First-principles data

Crystal  Symmetry  Case  Theory  Computed lowest direct bandgap [eV]
Mo3WS7Se  P3m1  +2% isotropic strain within the (0001) plane  PBE+D3(BJ)  0.957